First-principles data

When a neutral vacancy on the In sublattice (VIn) (site 2 of 5) in indium aluminum nitride (In5AlN6) [P3m1] (36-atom supercell, referenced to the pure elements) is calculated with r²SCAN, the formation energy E_f is 6.47 eV.
When a neutral vacancy on the Pt sublattice (VPt) (next to 3 Se and 3 Te) in Pt3Se4Te2 [P-3m1] (36-atom supercell, referenced to the pure elements) is calculated with vdW-DF2 (remark: doubtful: it includes the strain energy of another functional's geometry), the formation energy E_f is 0.38 eV.